Calculated properties

At the r²SCAN+D4 level, LiCdInTeSe2 in P1 shows an alloy formation enthalpy from the Cm parent compounds LiCdInSe3 and LiCdInTe3 of 1.043 meV/atom.